Calculated properties

When cubic IrMgTlZr (No. 216) is calculated with SCAN, the electron effective mass m* is 1.09 m_e.

We ran MACE-MPA-0+D3(BJ) (machine-learned potential) on Zn2Sn2GeO8 (C2) (remark: doubtful: the cell and its end members may not have kept one structure) and found that its alloy formation enthalpy from the C2/m parent compounds Zn₂Ge₃O₈ and Zn₂Sn₃O₈ is 14.74 meV per atom.

When Pb2ZnS3 (Immm) is calculated with r²SCAN, the electron effective mass m* is 0.25 m_e.

When rhombohedral potassium peroxydicarbonate (No. 167) is calculated with mTASK, the R(589 nm) is 68.91 %, the index of refraction at 589 nm is 0.202, the optical constant k at λ = 589 nm is 1.072, the index of refraction at 193 nm is 0.609 and the optical constant k at λ = 193 nm is 0.207. In the lab, KCO3 (P21/c) shows a refractive index of 1.436 (single crystal, middle principal value, immersion).

We ran SOGGA11-X on orthorhombic Mg₂N₃P (No. 36) (+1% uniaxial strain parallel to [001]) and found that its theoretical lowest direct band-gap energy E_dir is 8.066 eV.

We ran GGA-PBEsol on trigonal Ag₂Rh₃Sb (No. 164) (biaxially strained by -1.2% in the (0001) plane) (remark: without LO-TO splitting) and found that its ω_max(Γ) is 229 cm^-1.

When tetragonal ordered AuNiAs₀.₅P₀.₅ (No. 99) is calculated with GGA-PBEsol, the heat of formation is -0.08 eV/atom.

When trigonal C₂LaNY₂ (No. 164) is calculated with r²SCAN, the mean density of states in a window of roughly ±0.2 eV centred on E_F is 1.049 states/eV per atom.